First-principles data

ferroelectric orthorhombic ZrO2, (100) surface plane, t_film = 8.0 Å
functional: HSE06@PBE
EA: 2.75 eV
lab value: ZrO2 (phase not stated): electron affinity = 2.07 eV